{"compound": "Pd₂Au₈Al", "space_group": "C2/m", "system": "(100) surface plane, d_slab = 6.9 Å", "method": "HSE06", "remark": "doubtful: it includes the strain energy of another functional's geometry", "surface energy [J/m²]": 1.20}